Calculations on amorphous Hf63Al37 oxynitride with 13% N with r²SCAN (remark: a learned potential made the glass) yield an ε(0) of 17.558.

Calculations on Se-Ge-Te-Si glass (25 at.% Ge, 16 at.% Te and 9 at.% Si, balance Se) with r²SCAN (remark: a learned potential made the glass) yield an ε(0) of 10.676.

Calculations on amorphous B49Si30Al21 oxide with r²SCAN (remark: a learned potential made the glass) yield an ε(0) of 4.018.

With r²SCAN, we obtain for aluminum yttrium silicon oxide glass (Al0.68Y0.25Si0.07O1.535) (remark: a learned potential made the glass) an ε(0) of 11.105.

Calculations on Te-Ge-As glass (36 at.% Ge and 18 at.% As, balance Te) with r²SCAN (remark: a learned potential made the glass) yield an ε(0) of 24.296.

Calculations on amorphous Ge23Se58Te19 with r²SCAN (remark: a learned potential made the glass) yield an ε(0) of 11.420.

Calculations on amorphous 68.7ZnO–17.5In2O3–10.8SnO2–3Ga2O3 (mol%) with r²SCAN (remark: a learned potential made the glass) yield an ε(0) of 13.606.

Calculations on indium zinc tin tungsten oxide glass (In0.49Zn0.22Sn0.17W0.12O1.655) with r²SCAN (remark: a learned potential made the glass) yield an ε(0) of 16.188.

With r²SCAN, we obtain for silicon yttrium calcium oxide glass (Si0.54Y0.29Ca0.17O1.685) (remark: a learned potential made the glass) an ε(0) of 8.986.

With r²SCAN, we obtain for Te-Ge-Si glass (21 at.% Ge and 19 at.% Si, balance Te) (remark: a learned potential made the glass) an ε(0) of 17.173.

Calculations on amorphous In89Sn6Ga5 oxide with r²SCAN (remark: a learned potential made the glass) yield an ε(0) of 16.706.

With r²SCAN, we obtain for amorphous Al31Ti24B23Si22 oxide (remark: a learned potential made the glass) an ε(0) of 7.127.